At the DFT-PBEsol level, Mg₃Sr [No. 225] shows a density of electronic states g(E) within roughly 0.2 eV on either side of the Fermi level of 0.689 states/eV per atom, a Fermi-surface average of v_F of 5.092 10⁵ m/s, a Drude plasma energy ħω_p averaged over directions of 4.400 eV and a product of resistivity and electron mean free path, averaged over directions of 16.09 10⁻¹⁶ Ω m².